DFT results

SrGe8 (P-3m1), (01-13) surface plane | r²SCAN | workfunction: 4.50 eV
Sr2Bi2O5 (Pnma), (100) surface plane | r²SCAN | specific surface energy: 0.17 J/m2
PF3 (R3m) | r2SCAN+rVV10 | ρ_calc: 2.17 g/cm³ | energy relative to competing phases: 38 meV atom⁻¹ | E_coh: 4.04 eV atom⁻¹
Be5Se4S (I-4m2), temperature: 300 | r2SCAN+rVV10 | lattice thermal conductivity κ_L in the c direction at 300 K from the phonon BTE with the r2SCAN functional: 39.62 W/(m K) | κ_L enhancement of the isotopically pure crystal over natural abundance at 300 K in r2SCAN with van der Waals interactions: 55.5 %
Ca4FeV3O12 (P-1) | r2SCAN+U | maximum local magnetic moment: 3.92 Bohr magnetons | net magnetization: 0.00 T | energy of the lowest non-ferromagnetic order relative to the ferromagnetic state: -10.4 meV per magnetic atom
Cs8Zn3BeTi4O16 (I-4) | r²SCAN | ρ_calc: 4.83 g/cm³ | energy relative to competing phases: 18 meV atom⁻¹ | E_coh: 4.87 eV atom⁻¹
CsZnTh2SbTe4 (I4/mcm) | r²SCAN | volume: 33.9 Å³ per atom
Mg2CdN2 (I4/mmm) | r²SCAN | magnetic moment per atom: 0.00 μB/atom
Ge6S7 (Cmcm), start: r²SCAN | GW (G₀W₀@r2SCAN) | calculated VBM–CBM gap: 1.74 eV
Ta2WCN2 (Amm2) | r²SCAN | B_0: 328 GPa
Th3GeO8 (P4/nbm), start: r²SCAN, carriers: holes | G₀W₀@r2SCAN, with spin-orbit coupling where it matters, at 300 K | hole DOS effective mass (G0W0): 6.64 m0
AgCu5O3 (P-3m1), temperature: 600, bands: hse06, carriers: holes, doping: 19 | phonons at Γ and the response to a field (r2SCAN) | static dielectric constant ε_s (AMSET input): 9.7 | effective PO phonon energy ħω_PO: 19 meV
Ag2CdSnSe3S (Cm) | r2SCAN+rVV10 | shear modulus: 12 GPa | E: 33 GPa
LuZnF5 (C2/c) | PBE0 (remark: without LO-TO splitting) | highest phonon wavenumber at q = 0 (without LO–TO splitting): 585 cm⁻¹
AgIn3Sb2Te2 (P-4m2) | HSE06 | calculated minimum vertical gap between the valence and conduction bands: 0.45 eV
(NO)(PF6) (R3) | r2SCAN+rVV10 | ρ_calc: 2.78 g/cm³ | E_coh: 3.97 eV atom⁻¹